Calculations on gaseous S2F2 (name: disulfur difluoride) with G0W0@ωB97X-D3(BJ)//ωB97X-D3(BJ) yield a binding energy of occupied level 7 (counted from the highest, with levels of like energy grouped) of 18.4 eV. Calculations on gaseous InClBr (name: bromochloroindium) with G0W0@ωB97X-D3(BJ)//ωB97X-D3(BJ) (remark: not checked against measurements) yield a binding energy of occupied level 7 (counted from the highest, with levels of like energy grouped) of 14.6 eV, a binding energy of occupied level 8 (counted from the highest, with levels of like energy grouped) of 23.6 eV, a binding energy of occupied level 9 (counted from the highest, with levels of like energy grouped) of 24.0 eV, a binding energy of occupied level 10 (counted from the highest, with levels of like energy grouped) of 24.3 eV, a binding energy of occupied level 11 (counted from the highest, with levels of like energy grouped) of 25.7 eV and a binding energy of occupied level 12 (counted from the highest, with levels of like energy grouped) of 25.9 eV. Calculations on gaseous Rh(NH2)3 (name: triamidorhodium) with G0W0@ωB97X-D3(BJ)//ωB97X-D3(BJ) (remark: not checked against measurements) yield a binding energy of occupied level 7 (counted from the highest, with levels of like energy grouped) of 16.3 eV and a binding energy of occupied level 8 (counted from the highest, with levels of like energy grouped) of 25.8 eV. With G0W0@ωB97X-D3(BJ)//ωB97X-D3(BJ), we obtain for gaseous GaMe(NH2) (name: amido(methyl)gallium) (remark: not checked against measurements) a binding energy of occupied level 7 (counted from the highest, with levels of like energy grouped) of 15.0 eV, a binding energy of occupied level 8 (counted from the highest, with levels of like energy grouped) of 16.1 eV, a binding energy of occupied level 9 (counted from the highest, with levels of like energy grouped) of 22.1 eV, a binding energy of occupied level 10 (counted from the highest, with levels of like energy grouped) of 25.1 eV, a binding energy of occupied level 11 (counted from the highest, with levels of like energy grouped) of 25.7 eV and a binding energy of occupied level 12 (counted from the highest, with levels of like energy grouped) of 26.4 eV. Calculations on gaseous HiPr-fmd (name: N,N'-diisopropylformamidine) with G0W0@ωB97X-D3(BJ)//ωB97X-D3(BJ) yield a binding energy of occupied level 7 (counted from the highest, with levels of like energy grouped) of 13.3 eV, a binding energy of occupied level 8 (counted from the highest, with levels of like energy grouped) of 13.4 eV, a binding energy of occupied level 9 (counted from the highest, with levels of like energy grouped) of 13.9 eV, a binding energy of occupied level 10 (counted from the highest, with levels of like energy grouped) of 14.1 eV, a binding energy of occupied level 11 (counted from the highest, with levels of like energy grouped) of 14.7 eV and a binding energy of occupied level 12 (counted from the highest, with levels of like energy grouped) of 15.4 eV. With G0W0@ωB97X-D3(BJ)//ωB97X-D3(BJ), we obtain for gaseous Sn(OMe) (name: methoxotin) (remark: not checked against measurements) a binding energy of occupied level 7 (counted from the highest, with levels of like energy grouped) of 15.2 eV, a binding energy of occupied level 8 (counted from the highest, with levels of like energy grouped) of 16.1 eV, a binding energy of occupied level 9 (counted from the highest, with levels of like energy grouped) of 21.8 eV and a binding energy of occupied level 10 (counted from the highest, with levels of like energy grouped) of 29.9 eV. With G0W0@ωB97X-D3(BJ)//ωB97X-D3(BJ), we obtain for gaseous CFCl2 (name: dichlorofluoromethyl radical) (remark: not checked against measurements) a binding energy of occupied level 7 (counted from the highest, with levels of like energy grouped) of 14.4 eV, a binding energy of occupied level 8 (counted from the highest, with levels of like energy grouped) of 14.8 eV, a binding energy of occupied level 9 (counted from the highest, with levels of like energy grouped) of 15.0 eV, a binding energy of occupied level 10 (counted from the highest, with levels of like energy grouped) of 17.2 eV, a binding energy of occupied level 11 (counted from the highest, with levels of like energy grouped) of 18.1 eV and a binding energy of occupied level 12 (counted from the highest, with levels of like energy grouped) of 18.1 eV. Calculations on gaseous Mo(SiH3)F5 (name: pentafluoro(silyl)molybdenum) with G0W0@ωB97X-D3(BJ)//ωB97X-D3(BJ) (remark: not checked against measurements) yield a binding energy of occupied level 7 (counted from the highest, with levels of like energy grouped) of 15.8 eV, a binding energy of occupied level 8 (counted from the highest, with levels of like energy grouped) of 16.2 eV, a binding energy of occupied level 9 (counted from the highest, with levels of like energy grouped) of 17.3 eV, a binding energy of occupied level 10 (counted from the highest, with levels of like energy grouped) of 18.0 eV, a binding energy of occupied level 11 (counted from the highest, with levels of like energy grouped) of 19.3 eV and a binding energy of occupied level 12 (counted from the highest, with levels of like energy grouped) of 36.3 eV. With G0W0@ωB97X-D3(BJ)//ωB97X-D3(BJ), we obtain for gaseous NbPhCl4 (name: tetrachloro(phenyl)niobium) (remark: not checked against measurements) a binding energy of occupied level 7 (counted from the highest, with levels of like energy grouped) of 12.3 eV, a binding energy of occupied level 8 (counted from the highest, with levels of like energy grouped) of 12.7 eV, a binding energy of occupied level 9 (counted from the highest, with levels of like energy grouped) of 12.9 eV, a binding energy of occupied level 10 (counted from the highest, with levels of like energy grouped) of 13.5 eV, a binding energy of occupied level 11 (counted from the highest, with levels of like energy grouped) of 13.5 eV and a binding energy of occupied level 12 (counted from the highest, with levels of like energy grouped) of 13.5 eV. Calculations on gaseous AsH(OiPr)2 (name: diisopropoxyarsine) with G0W0@ωB97X-D3(BJ)//ωB97X-D3(BJ) yield a binding energy of occupied level 7 (counted from the highest, with levels of like energy grouped) of 13.1 eV, a binding energy of occupied level 8 (counted from the highest, with levels of like energy grouped) of 13.4 eV, a binding energy of occupied level 9 (counted from the highest, with levels of like energy grouped) of 13.6 eV, a binding energy of occupied level 10 (counted from the highest, with levels of like energy grouped) of 13.8 eV, a binding energy of occupied level 11 (counted from the highest, with levels of like energy grouped) of 14.7 eV and a binding energy of occupied level 12 (counted from the highest, with levels of like energy grouped) of 15.2 eV. Calculations on gaseous GeMe3(NHMe) (name: trimethyl(methylamino)germane) with G0W0@ωB97X-D3(BJ)//ωB97X-D3(BJ) yield a binding energy of occupied level 7 (counted from the highest, with levels of like energy grouped) of 14.7 eV, a binding energy of occupied level 8 (counted from the highest, with levels of like energy grouped) of 15.4 eV and a binding energy of occupied level 9 (counted from the highest, with levels of like energy grouped) of 16.8 eV. Calculations on gaseous Si(vinyl) (name: vinylsilicon) with G0W0@ωB97X-D3(BJ)//ωB97X-D3(BJ) (remark: not checked against measurements) yield a binding energy of occupied level 7 (counted from the highest, with levels of like energy grouped) of 15.0 eV, a binding energy of occupied level 8 (counted from the highest, with levels of like energy grouped) of 16.2 eV, a binding energy of occupied level 9 (counted from the highest, with levels of like energy grouped) of 19.4 eV and a binding energy of occupied level 10 (counted from the highest, with levels of like energy grouped) of 24.2 eV. Calculations on gaseous ScCl3(NH3) (name: amminetrichloroscandium) with G0W0@ωB97X-D3(BJ)//ωB97X-D3(BJ) (remark: not checked against measurements) yield a binding energy of occupied level 7 (counted from the highest, with levels of like energy grouped) of 23.8 eV, a binding energy of occupied level 8 (counted from the highest, with levels of like energy grouped) of 30.2 eV and a binding energy of occupied level 9 (counted from the highest, with levels of like energy grouped) of 39.8 eV. Calculations on gaseous ScH(OMe)2 (name: hydridodimethoxoscandium) with G0W0@ωB97X-D3(BJ)//ωB97X-D3(BJ) (remark: not checked against measurements) yield a binding energy of occupied level 7 (counted from the highest, with levels of like energy grouped) of 21.9 eV, a binding energy of occupied level 8 (counted from the highest, with levels of like energy grouped) of 29.9 eV and a binding energy of occupied level 9 (counted from the highest, with levels of like energy grouped) of 39.0 eV. Calculations on gaseous Mo(NtBu)2H2 (name: bis(tert-butylimido)dihydridomolybdenum) with G0W0@ωB97X-D3(BJ)//ωB97X-D3(BJ) (remark: not checked against measurements) yield a binding energy of occupied level 7 (counted from the highest, with levels of like energy grouped) of 12.0 eV, a binding energy of occupied level 8 (counted from the highest, with levels of like energy grouped) of 12.4 eV, a binding energy of occupied level 9 (counted from the highest, with levels of like energy grouped) of 12.9 eV, a binding energy of occupied level 10 (counted from the highest, with levels of like energy grouped) of 13.2 eV, a binding energy of occupied level 11 (counted from the highest, with levels of like energy grouped) of 14.0 eV and a binding energy of occupied level 12 (counted from the highest, with levels of like energy grouped) of 15.3 eV. Calculations on gaseous Mn(allyl)2 (name: bis(allyl)manganese) with G0W0@ωB97X-D3(BJ)//ωB97X-D3(BJ) (remark: not checked against measurements; a ground state's spin is unsure) yield a binding energy of occupied level 7 (counted from the highest, with levels of like energy grouped) of 9.2 eV, a binding energy of occupied level 8 (counted from the highest, with levels of like energy grouped) of 9.5 eV, a binding energy of occupied level 9 (counted from the highest, with levels of like energy grouped) of 9.6 eV, a binding energy of occupied level 10 (counted from the highest, with levels of like energy grouped) of 10.5 eV, a binding energy of occupied level 11 (counted from the highest, with levels of like energy grouped) of 10.8 eV and a binding energy of occupied level 12 (counted from the highest, with levels of like energy grouped) of 12.1 eV. With G0W0@ωB97X-D3(BJ)//ωB97X-D3(BJ), we obtain for gaseous SiMe3(OEt) (name: ethoxytrimethylsilane) a binding energy of occupied level 7 (counted from the highest, with levels of like energy grouped) of 14.1 eV, a binding energy of occupied level 8 (counted from the highest, with levels of like energy grouped) of 14.2 eV, a binding energy of occupied level 9 (counted from the highest, with levels of like energy grouped) of 14.4 eV, a binding energy of occupied level 10 (counted from the highest, with levels of like energy grouped) of 14.7 eV, a binding energy of occupied level 11 (counted from the highest, with levels of like energy grouped) of 14.9 eV and a binding energy of occupied level 12 (counted from the highest, with levels of like energy grouped) of 16.2 eV. Calculations on gaseous SnH2(vinyl) (name: dihydrido(vinyl)tin) with G0W0@ωB97X-D3(BJ)//ωB97X-D3(BJ) (remark: not checked against measurements) yield a binding energy of occupied level 7 (counted from the highest, with levels of like energy grouped) of 14.1 eV, a binding energy of occupied level 8 (counted from the highest, with levels of like energy grouped) of 15.4 eV, a binding energy of occupied level 9 (counted from the highest, with levels of like energy grouped) of 16.4 eV, a binding energy of occupied level 10 (counted from the highest, with levels of like energy grouped) of 16.7 eV, a binding energy of occupied level 11 (counted from the highest, with levels of like energy grouped) of 19.1 eV and a binding energy of occupied level 12 (counted from the highest, with levels of like energy grouped) of 24.3 eV. With G0W0@ωB97X-D3(BJ)//ωB97X-D3(BJ), we obtain for gaseous Si(SiCl3)Cl (name: chloro(trichlorosilyl)silicon) a binding energy of occupied level 7 (counted from the highest, with levels of like energy grouped) of 14.7 eV, a binding energy of occupied level 8 (counted from the highest, with levels of like energy grouped) of 16.5 eV and a binding energy of occupied level 9 (counted from the highest, with levels of like energy grouped) of 18.1 eV. With G0W0@ωB97X-D3(BJ)//ωB97X-D3(BJ), we obtain for gaseous GeCl4(NMe3) (name: tetrachloro(trimethylamine)germanium) a binding energy of occupied level 7 (counted from the highest, with levels of like energy grouped) of 13.9 eV, a binding energy of occupied level 8 (counted from the highest, with levels of like energy grouped) of 14.2 eV, a binding energy of occupied level 9 (counted from the highest, with levels of like energy grouped) of 14.3 eV, a binding energy of occupied level 10 (counted from the highest, with levels of like energy grouped) of 15.1 eV, a binding energy of occupied level 11 (counted from the highest, with levels of like energy grouped) of 17.0 eV and a binding energy of occupied level 12 (counted from the highest, with levels of like energy grouped) of 17.1 eV. Calculations on gaseous AlMe(NiPr2) (name: (diisopropylamido)(methyl)aluminium) with G0W0@ωB97X-D3(BJ)//ωB97X-D3(BJ) (remark: not checked against measurements) yield a binding energy of occupied level 7 (counted from the highest, with levels of like energy grouped) of 12.0 eV, a binding energy of occupied level 8 (counted from the highest, with levels of like energy grouped) of 12.0 eV, a binding energy of occupied level 9 (counted from the highest, with levels of like energy grouped) of 12.6 eV, a binding energy of occupied level 10 (counted from the highest, with levels of like energy grouped) of 13.3 eV, a binding energy of occupied level 11 (counted from the highest, with levels of like energy grouped) of 13.6 eV and a binding energy of occupied level 12 (counted from the highest, with levels of like energy grouped) of 13.8 eV. Calculations on gaseous SiF3(OiPr) (name: trifluoro(isopropoxy)silane) with G0W0@ωB97X-D3(BJ)//ωB97X-D3(BJ) yield a binding energy of occupied level 7 (counted from the highest, with levels of like energy grouped) of 15.6 eV, a binding energy of occupied level 8 (counted from the highest, with levels of like energy grouped) of 15.6 eV, a binding energy of occupied level 9 (counted from the highest, with levels of like energy grouped) of 16.0 eV, a binding energy of occupied level 10 (counted from the highest, with levels of like energy grouped) of 16.2 eV, a binding energy of occupied level 11 (counted from the highest, with levels of like energy grouped) of 16.6 eV and a binding energy of occupied level 12 (counted from the highest, with levels of like energy grouped) of 16.8 eV. With G0W0@ωB97X-D3(BJ)//ωB97X-D3(BJ), we obtain for gaseous MnF4 (name: manganese tetrafluoride) (remark: not checked against measurements) a binding energy of occupied level 7 (counted from the highest, with levels of like energy grouped) of 16.8 eV, a binding energy of occupied level 8 (counted from the highest, with levels of like energy grouped) of 17.2 eV, a binding energy of occupied level 9 (counted from the highest, with levels of like energy grouped) of 17.7 eV, a binding energy of occupied level 10 (counted from the highest, with levels of like energy grouped) of 18.1 eV, a binding energy of occupied level 11 (counted from the highest, with levels of like energy grouped) of 18.6 eV and a binding energy of occupied level 12 (counted from the highest, with levels of like energy grouped) of 36.8 eV. Calculations on gaseous WCl6 (name: tungsten hexachloride) with G0W0@ωB97X-D3(BJ)//ωB97X-D3(BJ) (remark: not checked against measurements) yield a binding energy of occupied level 7 (counted from the highest, with levels of like energy grouped) of 25.3 eV and a binding energy of occupied level 8 (counted from the highest, with levels of like energy grouped) of 26.2 eV.